Computed values

Q: What does an optimally tuned hybrid with spin-orbit coupling give for RbCaCl3 (rubidium calcium chloride) (space group R-3c)?
A: The computed band gap is 9.0 eV.

Q: What does HSE06 give for Be2As2O7 (space group P-3)?
A: The computed band gap is 6.0 eV.

Q: What does r²SCAN+rVV10 give for CsAlCl4 (cesium tetrachloroaluminate) (space group P4/n)?
A: The computed band gap is 6.1 eV.

Q: What does r²SCANh give for BaBiFO2 (space group Pmma)?
A: The computed band gap is 3.8 eV.

Task: estimate the DD-r²SCANH with spin-orbit coupling result for NaSbF6 (sodium hexafluoroantimonate) (space group R-3).
Answer: computed band gap 12.5 eV

Q: What does HSE06 give for Na3VO4 (space group P21/m)?
A: The computed band gap is 5.4 eV.

Task: estimate the HSE06 result for Rb2NiF6 (rubidium hexafluoronickelate(IV)) (space group Fm-3m).
Answer: computed band gap 4.7 eV

Task: estimate the r²SCAN+rVV10 result for Tl2PoSe4 (space group Pmc21).
Answer: computed band gap 0.8 eV